Computed values

| compound | space group | method | remark | result |
|---|---|---|---|---|
| K3Ra2AmO6 | C2/m, #12 | r2SCAN | - | conduction-band effective mass 4.50 m₀ |
| ordered SrCu2As0.5P1.5 | P-4m2, #115 | r2SCAN | - | nearest-neighbour Cu–P distance 2.36 Å; nearest-neighbour Cu–As distance 2.45 Å; nearest-neighbour Sr–P distance 3.17 Å |
| SrPtGa | Pnma, #62 | r2SCAN | - | number of electrons in occupied 5d states per Pt atom 9.2; occupied Pt 5d band centre relative to EF -3.18 eV; number of electrons in occupied 4s states per Ga atom 1.5; occupied Ga 4s band centre relative to EF -6.31 eV; number of electrons in occupied 4p states per Ga atom 2.4; occupied Ga 4p band centre relative to EF -2.71 eV |
| Pd3AgAu3 | P6_3/m, #176 | r2SCAN | - | interband imaginary permittivity ε″ at 0.5 eV 75; interband imaginary permittivity ε″ at 0.75 eV 47; interband imaginary permittivity ε″ at 1 eV 33; interband imaginary permittivity ε″ at 1.25 eV 27; interband imaginary permittivity ε″ at 1.5 eV 24; interband imaginary permittivity ε″ at 2 eV 18 |
| CaAu3Sn2 | C2/m | r2SCAN | - | abs. cross section per particle volume (small sphere in water, 400–700 nm) 15 μm²/μm³; abs. cross section per particle volume (small sphere in water, 700–1350 nm) 4.0 μm²/μm³ |
| C6H3N5 | P2_1/c, #14 | r2SCAN+rVV10 | - | average QTAIM charge of C 0.43 e; average QTAIM charge of H 0.16 e; average QTAIM charge of N -0.61 e |
| MgAg4Ga2 | I4/mmm | r2SCAN | - | L* (CIELAB colour) 92; a* (CIELAB colour) -1; CIE 1976 b* coordinate 0.00; colour coordinate C* (CIELAB) 2 |
| HoOsB2 | Pnma, #62 | r2SCAN | - | elastic tensor component C11 381 GPa; elastic tensor component C12 92.4 GPa; elastic tensor component C13 141 GPa; elastic tensor component C22 439 GPa; elastic tensor component C23 164 GPa; elastic tensor component C33 389 GPa |
| AgNpBr6 | C2/m, #12 | r2SCAN+rVV10 | - | number of electrons in occupied 4d states per Ag atom 9.7; mean energy of the filled silver 4d states measured from the valence band edge -3.43 eV; number of electrons in occupied 6d states per Np atom 2.2; number of electrons in occupied 5f states per Np atom 3.9; mean energy of the filled neptunium 5f states measured from the valence band edge -0.86 eV; number of electrons in occupied 4p states per Br atom 5.2 |
| MgIn3Sn | P2_1/c, #14 | r2SCAN | - | 5s-projected local density of states at the Fermi level per eV per indium atom 0.11; 5p-projected local density of states at the Fermi level per eV per indium atom 0.33; 5s-projected local density of states at the Fermi level per eV per tin atom 0.087; 5p-projected local density of states at the Fermi level per eV per tin atom 0.41 |
| MoMnFe2 | F-43m | r2SCAN | - | plasma energy 4.71 eV; √⟨v_F²⟩ 3.81 ×10⁵ m/s; product of resistivity and mean free path 9.90 ×10⁻¹⁶ Ω m²; current spin polarisation P -5 % |
| phosphorus oxynitride (PON) | Cc, #9 | r2SCAN | - | number of electrons in occupied 3p states per P atom 1.3; mean energy of the filled phosphorus 3p states measured from the valence band edge -7.32 eV; number of electrons in occupied 2p states per O atom 4.8; mean energy of the filled oxygen 2p states measured from the valence band edge -5.14 eV; number of electrons in occupied 2p states per N atom 4.4; mean energy of the filled nitrogen 2p states measured from the valence band edge -2.96 eV |
| Y2Co2Ni15 | R-3m, #166 | r2SCAN | - | principal EFG component Vzz at the Y site 3.24 ×10²¹ V/m²; Y quadrupolar asymmetry parameter ηQ 0.00; principal EFG component Vzz at the Co site 0.25 ×10²¹ V/m²; Co quadrupolar asymmetry parameter ηQ 0.00; absolute value of the nuclear quadrupole coupling constant of cobalt 2.50 MHz; highest nuclear quadrupole resonance frequency of cobalt 0.535 MHz |
| Ba2SrRuO6 | Fm-3m, #225 | r2SCAN | - | nearest-neighbour Ru–O distance 1.91 Å; nearest-neighbour Sr–O distance 2.36 Å; nearest-neighbour Ba–O distance 3.03 Å |
| C36H42Cr | C2 | r2SCAN+rVV10 | - | nearest-neighbour C–H distance 1.08 Å; NN C–C separation 1.38 Å; nearest-neighbour Cr–C distance 2.14 Å |
| CaMgSc4O8 | R3m, #160 | r2SCAN | - | band gap pressure coefficient 1.2 meV/GPa; calculated ∂Eg/∂(ln V) -0.18 eV; calculated hydrostatic deformation potential of the lowest direct gap (dE/d ln V) -0.18 eV; bulk modulus B 148 GPa |
| monoclinic praseodymium aluminum borate | - | r2SCAN shifted to the HSE06 gap | - | index of refraction at 589 nm for light polarized 30° from the c-axis 1.70; refractive index n along [010] at λ = 589 nm 1.77; real part of the refractive index at 589 nm with the electric field 43° off the a axis 1.77 |
| GdYBr6 | C2, #5 | r2SCAN+rVV10 | - | hole effective mass perpendicular to the ab plane 0.69 m₀; hole effective mass along a 3.2 m₀; hole eff. mass (b direction) 4.8 m₀ |
| Ce2Sn5 | Cmmm, #65 | r2SCAN | - | magnetic moment per atom 0.00 μB per atom |
| Nb2VSn | Ama2, #40 | r2SCAN | - | logarithmic volume derivative of the magnetic moment 3.39; bulk modulus B 153 GPa |
| ScIrIn5 | P4/mmm, #123 | r2SCAN | - | mean Bader basin volume V_Bader of Sc 13.1 Å3; mean Bader basin volume V_Bader of Ir 24.4 Å3; mean Bader basin volume V_Bader of In 23.2 Å3 |
| PtGa2I4Br4 | C2/m | r2SCAN+rVV10 | - | average QTAIM charge of Pt 0.02 e; average QTAIM charge of Ga 1.23 e; average QTAIM charge of I -0.12 e; average QTAIM charge of Br -0.50 e |
| MgNi3In2 | Cmmm, #65 | r2SCAN | - | calculated bandgap energy 0.00 eV |
| Ag5F | Cm | r2SCAN | metallic, and in good metals electrons carry most of the heat | bulk-to-shear modulus ratio 5.03; longitudinal sound velocity 3.47 km s⁻¹; transverse acoustic velocity 1.37 km s⁻¹; mean sound speed 1.56 km s⁻¹; T_Debye 182 K; minimum phonon thermal conductivity 0.54 W m-1 K-1 |